Computed values

compound; symmetry; system; theory; remark; result; experimental value
Li2PtSn; F-43m; -; r2SCAN meta-GGA; -; "density 8.684 g/cm³; mean distance to the nearest neighbour 2.730 Å; lattice constant a 6.305 Å; mean distance from the Pt site to its 8 nearest neighbours 2.730 Å"; -
Ba2Rh2Si3Ge3; C2; -2.25% uniaxial strain along [001]; r2SCAN meta-GGA; -; volume 20 Å³ per atom; -
Mg3Zn2Cu; Cmmm; keeping the Mg3Au2Cu lattice; HSE06 hybrid DFT; without LO-TO splitting; highest zone-center phonon 266 cm⁻¹; -
SiGe7; Pmm2; -; r2SCAN meta-GGA; -; "density 4.963 g/cm³; mean distance to the nearest neighbour 2.429 Å; lattice constant a 3.990 Å; lattice constant b 7.978 Å; lattice constant c 5.640 Å; mean distance from the Si site to its 4 nearest neighbours 2.412 Å"; -
InGa2P2As; I-4m2; under 6 GPa; DFT-LDA; -; volume 21 Å³ per atom; -
Ti3Pd5; P4/mmm; (001) in-plane biaxial strain of +1.5%; HSE06 hybrid DFT; -; calculated band gap 0.0 eV; -
In2SbGaAlAs5; Cm; under uniaxial strain of +4.5% in the [001] direction; DFT (PBEsol); without LO-TO splitting; highest zone-center phonon 339 cm⁻¹; -
AgZn2GaS4; I-42m; -; PET-OMat-S (machine-learned potential); -; formation energy -0.7 eV per atom; -
LaSbS2F2; Pmn2_1; (001) in-plane biaxial strain of +1.5%; r2SCAN meta-GGA; -; volume 20 Å³ per atom; -
Cs2SeI4; I4/mmm; +2.4% biaxial strain in the (001) plane, other dimensions held; r2SCAN+D3(BJ); -; "lowest optical phonon at the zone centre (negative if imaginary) 15.75 cm⁻¹; mean electronic relative permittivity 3.527; long-wavelength refractive index (mean over directions) 1.878"; -
scandium(III) sulfide; C2/m; -; r2SCAN+D3(BJ)-ATM; -; calculated smallest direct gap 1.657 eV; Sc2S3 (Fddd): band gap 2.8 eV
TaNbCo3Ag; R3m; -; SevenNet-l3i5 (machine-learned potential); without LO-TO splitting; highest zone-center phonon 353 cm⁻¹; -
CaPbHf2O6; Imm2; -; BLYP; -; "mean electronic relative permittivity 5.152; long-wavelength refractive index (mean over directions) 2.270"; -
Sc2ZrS4; Cmmm; -; PBEsol+SOC; -; density of states within about 0.2 eV of the Fermi level 0.441 states/eV per atom; -
Cu2Al7; P-31m; keeping the Ag2Al7 lattice; HISS; doubtful; density of states within about 0.2 eV of the Fermi level 0.276 states/eV per atom; -
BeZnS2; Pmc2_1; -; DFT (PBEsol); -; "lowest optical phonon at the zone centre (negative if imaginary) 79.23 cm⁻¹; mean electronic relative permittivity 5.751; long-wavelength refractive index (mean over directions) 2.398"; -